Q: What does HSE06 give for antisite carbon on the silicon sublattice adjacent to fluorine substituting for carbon (C_Si–F_C) in 4H-SiC (space group P63mc) (lowest-energy configuration for each charge state) (remark: not checked against measurements)?
A: The (+1/0) charge transition level above the VBM at -1.5% hydrostatic volume change is 2.026 eV, the (+1/0) charge transition level above the VBM at +1.5% hydrostatic volume change is 2.020 eV, the CTL (+1/0) referenced to the valence band edge, +2% in-plane biaxial strain on (001) is 2.229 eV, the Fermi level above EV at which the stable charge state changes between +1 and 0, for the lowest-energy defect orientation at -1% strain under uniaxial stress along [100] is 1.763 eV and the Fermi level above EV at which the stable charge state changes between +1 and 0, for the lowest-energy defect orientation at +1% strain under uniaxial stress along [100] is 1.981 eV.

Q: What does HSE06 give for N on P's site next to a vacancy of In in zinc-blende InP (space group F-43m) (in its lowest form at each charge)?
A: The (-2/-3) charge transition level above the VBM at -1.5% hydrostatic volume change is 0.853 eV, the (-2/-3) charge transition level above the VBM at +1.5% hydrostatic volume change is 0.911 eV, the Ev-referenced -2/-3 charge-state transition energy at -2% biaxial strain in the (001) plane, most favourable orientation is 0.803 eV, the Ev-referenced -2/-3 charge-state transition energy at +2% biaxial strain in the (001) plane, most favourable orientation is 0.812 eV, the Fermi level above EV at which the stable charge state changes between -2 and -3, for the lowest-energy defect orientation at -1% strain under uniaxial stress along [110] is 0.841 eV and the Fermi level above EV at which the stable charge state changes between -2 and -3, for the lowest-energy defect orientation at +1% strain under uniaxial stress along [110] is 0.867 eV.

Q: What does HSE06 give for silicon substituting for hafnium adjacent to a vacancy on the oxygen sublattice (Si_Hf–V_O) in monoclinic HfO2 (space group P21/c) (lowest-energy configuration for each charge state) (remark: its two charges lie on unlike sites or axes; not checked against measurements)?
A: The (+2/0) charge transition level above the VBM at -1.5% hydrostatic volume change is 4.058 eV, the (+2/0) charge transition level above the VBM at +1.5% hydrostatic volume change is 3.991 eV, the CTL (+2/0) referenced to the valence band edge, -2% in-plane biaxial strain on (001) is 4.212 eV, the CTL (+2/0) referenced to the valence band edge, +2% in-plane biaxial strain on (001) is 3.906 eV, the Fermi level above EV at which the stable charge state changes between +2 and 0, at -1% strain under uniaxial stress along [100] is 4.047 eV and the Fermi level above EV at which the stable charge state changes between +2 and 0, at +1% strain under uniaxial stress along [100] is 3.989 eV.

Q: What does HSE06 give for interstitial ruthenium (Ru_i) in α-Al2O3 (lowest-energy configuration for each charge state) (remark: the supercell may bias an open shell's anisotropy; not checked against measurements)?
A: The (+2/+1) charge transition level above the VBM at -1.5% hydrostatic volume change is 5.401 eV, the (+2/+1) charge transition level above the VBM at +1.5% hydrostatic volume change is 5.368 eV, the CTL (+2/+1) referenced to the valence band edge, -2% in-plane biaxial strain on (001) is 5.407 eV, the CTL (+2/+1) referenced to the valence band edge, +2% in-plane biaxial strain on (001) is 5.114 eV, the Fermi level above EV at which the stable charge state changes between +2 and +1, for the lowest-energy defect orientation at -1% strain under uniaxial stress along [100] is 5.372 eV and the Fermi level above EV at which the stable charge state changes between +2 and +1, for the lowest-energy defect orientation at +1% strain under uniaxial stress along [100] is 5.315 eV.

Q: What does HSE06 give for substitutional magnesium (Mg_Si) in Si (lowest-energy configuration for each charge state)?
A: The (-1/-2) charge transition level above the VBM at -1.5% hydrostatic volume change is 0.782 eV, the (-1/-2) charge transition level above the VBM at +1.5% hydrostatic volume change is 0.789 eV, the Ev-referenced -1/-2 charge-state transition energy at -2% biaxial strain in the (001) plane, most favourable orientation is 0.732 eV, the Ev-referenced -1/-2 charge-state transition energy at +2% biaxial strain in the (001) plane, most favourable orientation is 0.651 eV, the Fermi level above EV at which the stable charge state changes between -1 and -2, for the lowest-energy defect orientation at -1% strain under uniaxial stress along [110] is 0.745 eV and the Fermi level above EV at which the stable charge state changes between -1 and -2, for the lowest-energy defect orientation at +1% strain under uniaxial stress along [110] is 0.771 eV.

Q: What does HSE06 give for gallium-site technetium in InGaZnO₄ (IGZO) (space group No. 10) (with its cations ordered, in its lowest form at each charge) (remark: the supercell may bias an open shell's anisotropy; not checked against measurements)?
A: The (+1/0) charge transition level above the VBM at -1.5% hydrostatic volume change is 2.714 eV, the (+1/0) charge transition level above the VBM at +1.5% hydrostatic volume change is 2.727 eV, the CTL (+1/0) referenced to the valence band edge, -2% in-plane biaxial strain on (001) is 2.966 eV, the CTL (+1/0) referenced to the valence band edge, +2% in-plane biaxial strain on (001) is 2.515 eV, the Fermi level above EV at which the stable charge state changes between +1 and 0, at -1% strain under uniaxial stress along [100] is 2.758 eV and the Fermi level above EV at which the stable charge state changes between +1 and 0, at +1% strain under uniaxial stress along [100] is 2.685 eV.

Q: What does HSE06 give for lanthanum substituting for hafnium (La_Hf) in zircon-type HfSiO4 (lowest-energy configuration for each charge state) (remark: the supercell may bias an open shell's anisotropy; not checked against measurements)?
A: The (0/-1) charge transition level above the VBM at -1.5% hydrostatic volume change is 0.505 eV, the (0/-1) charge transition level above the VBM at +1.5% hydrostatic volume change is 0.525 eV, the CTL (0/-1) referenced to the valence band edge, -2% in-plane biaxial strain on (001) is 0.594 eV, the CTL (0/-1) referenced to the valence band edge, +2% in-plane biaxial strain on (001) is 0.443 eV, the Fermi level above EV at which the stable charge state changes between 0 and -1, for the lowest-energy defect orientation at -1% strain under uniaxial stress along [100] is 0.546 eV and the Fermi level above EV at which the stable charge state changes between 0 and -1, for the lowest-energy defect orientation at +1% strain under uniaxial stress along [100] is 0.512 eV.

Task: estimate the HSE06 result for silver substituting for silicon (Ag_Si) in alpha-quartz SiO2 (lowest-energy configuration for each charge state) (remark: the supercell may bias an open shell's anisotropy; depends on the cell's size; not checked against measurements).
Answer: (-1/-2) charge transition level above the VBM at -1.5% hydrostatic volume change 4.557 eV, (-1/-2) charge transition level above the VBM at +1.5% hydrostatic volume change 4.591 eV, CTL (-1/-2) referenced to the valence band edge, -2% in-plane biaxial strain on (001) 4.629 eV, CTL (-1/-2) referenced to the valence band edge, +2% in-plane biaxial strain on (001) 4.443 eV, Fermi level above EV at which the stable charge state changes between -1 and -2, for the lowest-energy defect orientation at -1% strain under uniaxial stress along [100] 4.585 eV and Fermi level above EV at which the stable charge state changes between -1 and -2, for the lowest-energy defect orientation at +1% strain under uniaxial stress along [100] 4.547 eV

Task: estimate the HSE06 result for zinc substituting for hafnium (Zn_Hf) in Hf1 O4 Zr1 (space group Pc) (ordered alloy, ground-state structure in each charge state) (remark: a doubtful state; not checked against measurements).
Answer: (0/-2) charge transition level above the VBM at -1.5% hydrostatic volume change 1.395 eV, (0/-2) charge transition level above the VBM at +1.5% hydrostatic volume change 1.418 eV, CTL (0/-2) referenced to the valence band edge, -2% in-plane biaxial strain on (001) 1.419 eV, CTL (0/-2) referenced to the valence band edge, +2% in-plane biaxial strain on (001) 1.387 eV, Fermi level above EV at which the stable charge state changes between 0 and -2, at -1% strain under uniaxial stress along [100] 1.406 eV and Fermi level above EV at which the stable charge state changes between 0 and -2, at +1% strain under uniaxial stress along [100] 1.403 eV

Task: estimate the HSE06 result for oxygen substituting for nitrogen (O_N) in beta-Si3N4 (lowest-energy configuration for each charge state) (remark: a doubtful state; not checked against measurements).
Answer: (+1/-1) charge transition level above the VBM at -1.5% hydrostatic volume change 3.982 eV, (+1/-1) charge transition level above the VBM at +1.5% hydrostatic volume change 3.912 eV, CTL (+1/-1) referenced to the valence band edge, -2% in-plane biaxial strain on (001) 4.069 eV, CTL (+1/-1) referenced to the valence band edge, +2% in-plane biaxial strain on (001) 3.778 eV, Fermi level above EV at which the stable charge state changes between +1 and -1, for the lowest-energy defect orientation at -1% strain under uniaxial stress along [100] 3.936 eV and Fermi level above EV at which the stable charge state changes between +1 and -1, for the lowest-energy defect orientation at +1% strain under uniaxial stress along [100] 3.910 eV

Q: What does HSE06 give for ruthenium substituting for aluminum (Ru_Al) in Al1 N1 (lowest-energy configuration for each charge state) (remark: not checked against measurements)?
A: The (+1/0) charge transition level above the VBM at -1.5% hydrostatic volume change is 2.793 eV, the (+1/0) charge transition level above the VBM at +1.5% hydrostatic volume change is 2.758 eV, the CTL (+1/0) referenced to the valence band edge, -2% in-plane biaxial strain on (001) is 3.080 eV, the CTL (+1/0) referenced to the valence band edge, +2% in-plane biaxial strain on (001) is 2.469 eV, the Fermi level above EV at which the stable charge state changes between +1 and 0, for the lowest-energy defect orientation at -1% strain under uniaxial stress along [100] is 2.797 eV and the Fermi level above EV at which the stable charge state changes between +1 and 0, for the lowest-energy defect orientation at +1% strain under uniaxial stress along [100] is 2.681 eV.

Task: estimate the HSE06 result for phosphorus substituting for oxygen (P_O) in Mg1 O1 (lowest-energy configuration for each charge state) (remark: the supercell may bias an open shell's anisotropy; not checked against measurements).
Answer: (+1/0) charge transition level above the VBM at -1.5% hydrostatic volume change 2.196 eV, (+1/0) charge transition level above the VBM at +1.5% hydrostatic volume change 2.135 eV, Ev-referenced +1/0 charge-state transition energy at -2% biaxial strain in the (001) plane, most favourable orientation 2.169 eV, Ev-referenced +1/0 charge-state transition energy at +2% biaxial strain in the (001) plane, most favourable orientation 2.084 eV, Fermi level above EV at which the stable charge state changes between +1 and 0, for the lowest-energy defect orientation at -1% strain under uniaxial stress along [110] 2.149 eV and Fermi level above EV at which the stable charge state changes between +1 and 0, for the lowest-energy defect orientation at +1% strain under uniaxial stress along [110] 2.109 eV

Task: estimate the HSE06 result for K on Zn's site in wurtzite ZnO (space group P63mc) (in its lowest form at each charge) (remark: not checked against measurements).
Answer: (0/-1) charge transition level above the VBM at -1.5% hydrostatic volume change 0.363 eV, (0/-1) charge transition level above the VBM at +1.5% hydrostatic volume change 0.426 eV, CTL (0/-1) referenced to the valence band edge, -2% in-plane biaxial strain on (001) 0.333 eV, CTL (0/-1) referenced to the valence band edge, +2% in-plane biaxial strain on (001) 0.458 eV, Fermi level above EV at which the stable charge state changes between 0 and -1, for the lowest-energy defect orientation at -1% strain under uniaxial stress along [100] 0.376 eV and Fermi level above EV at which the stable charge state changes between 0 and -1, for the lowest-energy defect orientation at +1% strain under uniaxial stress along [100] 0.392 eV

Q: What does HSE06 give for lanthanum substituting for zirconium (La_Zr) in O4 Si1 Zr1 (space group I41/amd) (lowest-energy configuration for each charge state) (remark: the supercell may bias an open shell's anisotropy; not checked against measurements)?
A: The (+1/0) charge transition level above the VBM at -1.5% hydrostatic volume change is 0.137 eV, the (+1/0) charge transition level above the VBM at +1.5% hydrostatic volume change is 0.153 eV, the CTL (+1/0) referenced to the valence band edge, -2% in-plane biaxial strain on (001) is 0.116 eV, the CTL (+1/0) referenced to the valence band edge, +2% in-plane biaxial strain on (001) is 0.164 eV, the Fermi level above EV at which the stable charge state changes between +1 and 0, for the lowest-energy defect orientation at -1% strain under uniaxial stress along [100] is 0.129 eV and the Fermi level above EV at which the stable charge state changes between +1 and 0, for the lowest-energy defect orientation at +1% strain under uniaxial stress along [100] is 0.145 eV.

Task: estimate the HSE06 result for boron substituting for gallium adjacent to a nitrogen interstitial (B_Ga–N_i) in Ga1 N1 (lowest-energy configuration for each charge state) (remark: not checked against measurements).
Answer: (+1/0) charge transition level above the VBM at -1.5% hydrostatic volume change 1.413 eV, (+1/0) charge transition level above the VBM at +1.5% hydrostatic volume change 1.463 eV, CTL (+1/0) referenced to the valence band edge, -2% in-plane biaxial strain on (001) 1.328 eV, CTL (+1/0) referenced to the valence band edge, +2% in-plane biaxial strain on (001) 1.366 eV, Fermi level above EV at which the stable charge state changes between +1 and 0, for the lowest-energy defect orientation at -1% strain under uniaxial stress along [100] 1.369 eV and Fermi level above EV at which the stable charge state changes between +1 and 0, for the lowest-energy defect orientation at +1% strain under uniaxial stress along [100] 1.405 eV

Q: What does HSE06 give for Ti on C's site in C (space group Fd-3m) (in its lowest form at each charge) (remark: a doubtful electronic state)?
A: The (+1/0) charge transition level above the VBM at -1.5% hydrostatic volume change is 0.038 eV, the (+1/0) charge transition level above the VBM at +1.5% hydrostatic volume change is 0.039 eV and the Fermi level above EV at which the stable charge state changes between +1 and 0, for the lowest-energy defect orientation at +1% strain under uniaxial stress along [110] is 0.010 eV.

Task: estimate the HSE06 result for chromium substituting for silicon (Cr_Si) in zincblende SiGe (space group F-43m) (ordered alloy, ground-state structure in each charge state) (remark: not checked against measurements).
Answer: (0/-1) charge transition level above the VBM at -1.5% hydrostatic volume change 0.652 eV, (0/-1) charge transition level above the VBM at +1.5% hydrostatic volume change 0.650 eV, Ev-referenced 0/-1 charge-state transition energy at -2% biaxial strain in the (001) plane, most favourable orientation 0.412 eV, Ev-referenced 0/-1 charge-state transition energy at +2% biaxial strain in the (001) plane, most favourable orientation 0.398 eV, Fermi level above EV at which the stable charge state changes between 0 and -1, for the lowest-energy defect orientation at -1% strain under uniaxial stress along [110] 0.552 eV and Fermi level above EV at which the stable charge state changes between 0 and -1, for the lowest-energy defect orientation at +1% strain under uniaxial stress along [110] 0.544 eV

Q: What does HSE06 give for a vacancy of O in rhombohedral LaAlO3 (space group R-3c) (in its lowest form at each charge) (remark: rough, as the host's stress is far from linear; the supercell may bias an open shell's anisotropy; not checked against measurements)?
A: The (+1/0) charge transition level above the VBM at -1.5% hydrostatic volume change is 3.904 eV, the (+1/0) charge transition level above the VBM at +1.5% hydrostatic volume change is 3.925 eV, the CTL (+1/0) referenced to the valence band edge, +2% in-plane biaxial strain on (001) is 3.854 eV, the Fermi level above EV at which the stable charge state changes between +1 and 0, for the lowest-energy defect orientation at -1% strain under uniaxial stress along [100] is 3.826 eV and the Fermi level above EV at which the stable charge state changes between +1 and 0, for the lowest-energy defect orientation at +1% strain under uniaxial stress along [100] is 3.872 eV.

Q: What does HSE06 give for bismuth substituting for indium (Bi_In) in cubic In2O3 (lowest-energy configuration for each charge state) (remark: the supercell may bias an open shell's anisotropy; not checked against measurements)?
A: The (+1/0) charge transition level above the VBM at -1.5% hydrostatic volume change is 1.817 eV, the (+1/0) charge transition level above the VBM at +1.5% hydrostatic volume change is 1.712 eV, the Ev-referenced +1/0 charge-state transition energy at -2% biaxial strain in the (001) plane, most favourable orientation is 1.786 eV, the Ev-referenced +1/0 charge-state transition energy at +2% biaxial strain in the (001) plane, most favourable orientation is 1.650 eV, the Fermi level above EV at which the stable charge state changes between +1 and 0, for the lowest-energy defect orientation at -1% strain under uniaxial stress along [110] is 1.751 eV and the Fermi level above EV at which the stable charge state changes between +1 and 0, for the lowest-energy defect orientation at +1% strain under uniaxial stress along [110] is 1.731 eV.

Task: estimate the HSE06 result for a phosphorus interstitial (P_i) in Ga1 P1 (lowest-energy configuration for each charge state) (remark: not checked against measurements).
Answer: (+1/0) charge transition level above the VBM at -1.5% hydrostatic volume change 1.181 eV, (+1/0) charge transition level above the VBM at +1.5% hydrostatic volume change 1.204 eV, Fermi level above EV at which the stable charge state changes between +1 and 0, for the lowest-energy defect orientation at -1% strain under uniaxial stress along [110] 1.153 eV and Fermi level above EV at which the stable charge state changes between +1 and 0, for the lowest-energy defect orientation at +1% strain under uniaxial stress along [110] 1.164 eV

Q: What does HSE06 give for tungsten substituting for tin (W_Sn) in rutile SnO2 (space group P42/mnm) (lowest-energy configuration for each charge state) (remark: the supercell may bias an open shell's anisotropy; not checked against measurements)?
A: The (+2/+1) charge transition level above the VBM at -1.5% hydrostatic volume change is 2.053 eV, the (+2/+1) charge transition level above the VBM at +1.5% hydrostatic volume change is 2.056 eV, the CTL (+2/+1) referenced to the valence band edge, -2% in-plane biaxial strain on (001) is 1.987 eV, the CTL (+2/+1) referenced to the valence band edge, +2% in-plane biaxial strain on (001) is 2.157 eV, the Fermi level above EV at which the stable charge state changes between +2 and +1, at -1% strain under uniaxial stress along [100] is 2.047 eV and the Fermi level above EV at which the stable charge state changes between +2 and +1, at +1% strain under uniaxial stress along [100] is 2.064 eV.

Task: estimate the HSE06 result for copper substituting for zirconium (Cu_Zr) in monoclinic ZrO2 (space group P21/c) (lowest-energy configuration for each charge state) (remark: the spin is unsure; the supercell may bias an open shell's anisotropy; not checked against measurements).
Answer: (-1/-2) charge transition level above the VBM at -1.5% hydrostatic volume change 1.492 eV, (-1/-2) charge transition level above the VBM at +1.5% hydrostatic volume change 1.385 eV, CTL (-1/-2) referenced to the valence band edge, -2% in-plane biaxial strain on (001) 1.644 eV, CTL (-1/-2) referenced to the valence band edge, +2% in-plane biaxial strain on (001) 1.261 eV, Fermi level above EV at which the stable charge state changes between -1 and -2, at -1% strain under uniaxial stress along [100] 1.487 eV and Fermi level above EV at which the stable charge state changes between -1 and -2, at +1% strain under uniaxial stress along [100] 1.368 eV

Task: estimate the HSE06 result for Cu on La's site in hexagonal La2O3 (space group P-3m1) (in its lowest form at each charge) (remark: the supercell may bias an open shell's anisotropy; not checked against measurements).
Answer: (-1/-2) charge transition level above the VBM at -1.5% hydrostatic volume change 2.636 eV, (-1/-2) charge transition level above the VBM at +1.5% hydrostatic volume change 2.408 eV, CTL (-1/-2) referenced to the valence band edge, +2% in-plane biaxial strain on (001) 2.418 eV, Fermi level above EV at which the stable charge state changes between -1 and -2, for the lowest-energy defect orientation at -1% strain under uniaxial stress along [100] 2.501 eV and Fermi level above EV at which the stable charge state changes between -1 and -2, for the lowest-energy defect orientation at +1% strain under uniaxial stress along [100] 2.535 eV

Task: estimate the HSE06 result for an oxygen–yttrium divacancy (V_O–V_Y) in cubic Y2O3 (space group Ia-3) (lowest-energy configuration for each charge state) (remark: the supercell may bias an open shell's anisotropy; its two charges lie on unlike sites or axes; not checked against measurements).
Answer: (-1/-2) charge transition level above the VBM at -1.5% hydrostatic volume change 4.406 eV, (-1/-2) charge transition level above the VBM at +1.5% hydrostatic volume change 4.333 eV, Ev-referenced -1/-2 charge-state transition energy at -2% biaxial strain in the (001) plane, most favourable orientation 4.388 eV, Ev-referenced -1/-2 charge-state transition energy at +2% biaxial strain in the (001) plane, most favourable orientation 4.279 eV, Fermi level above EV at which the stable charge state changes between -1 and -2, for the lowest-energy defect orientation at -1% strain under uniaxial stress along [110] 4.384 eV and Fermi level above EV at which the stable charge state changes between -1 and -2, for the lowest-energy defect orientation at +1% strain under uniaxial stress along [110] 4.349 eV